Simulation summary

Calculations on an O atom (bonded to 3 In and 1 Zn; to 3 In without the defect; 2.59 Å from the defect) at an O vacancy holding one H (charge -1; as H on metal; the missing O was bonded to 2 In and 1 Ga; nearest metals Ga at 1.8 Å, In at 2.2 Å, Zn at 2.7 Å, Ga at 3.0 Å and In at 3.2 Å) in a-InGaZnO<sub>4</sub> at a low density of 4.75 g/cm³ with LAK on r2SCAN geometries (remark: such values missed their lab check; a learned potential made the glass; it may ionize in a larger cell; metals trap two of the electrons, and in HSE06 such forms are almost never as stable as charge +1) yield an oxygen-17 quadrupolar coupling C_Q of -3.94 MHz.

With HSE06 ΔSCF on r2SCAN+rVV10 geometries, we obtain for a C atom (in C11H20O2; bonded to 4 C; one of 2 alike) of reacted 2,2,6,6-tetramethyl-3,5-heptanedione (enol) (turned into C12H23O2 (with CH3 from the slab, on Si)) on SiO<sub>2</sub> (amorphous, Si-CH<sub>3</sub> coverage 4.1 nm⁻²) (coverage 0.34 per nm²) (remark: not checked against measurements; one small patch, and a learned potential made the glass; other products may be lower) a core-level C 1s binding-energy shift (relative to C bonded to 4 C in gaseous Hthd, 1.51, 1.53, 1.54 and 1.54 Å from its heavy neighbours) of -1.27 eV.